First-principles data

## CuCoGaF6 (P-31c)
HSE06 hybrid DFT results
magnitude of the largest Co magnetic moment within atomic spheres: 2.66 Bohr magnetons